Computed values

1. 2H-WTe2 (space group P63/mmc): LDA lowest zone-centre optic mode frequency (negative when imaginary) 25.92 1/cm
2. SrLiSb (space group No. 129): LDA lowest zone-centre optic mode frequency (negative when imaginary) 75.64 1/cm